Compound  Case  Theory  Result
Σ5 (310)[001] symmetric tilt coincidence-site-lattice boundary in CsCl-type IrAl with W occupying the Ir site  most stable site, one solute atom per 0.85 nm²  DFT-r2SCAN  shortest W-Al distance from the solute 2.68 Å; shortest W-Ir distance from the solute 2.82 Å; Bader charge on the W solute atom -0.55 e; Hirshfeld magnetic moment of the W solute 0.00 μB; Voronoi volume of the W solute 16.2 Å³
tungsten atom in place of aluminum at the Σ5 [001](310) symmetric tilt grain boundary in L12 Al<sub>3</sub>Sc  most stable site, one solute atom per 1.06 nm²  DFT-r2SCAN  shortest W-Al distance from the solute 2.58 Å; shortest W-Sc distance from the solute 3.05 Å; Bader charge on the W solute atom -3.94 e; Voronoi volume of the W solute 15.8 Å³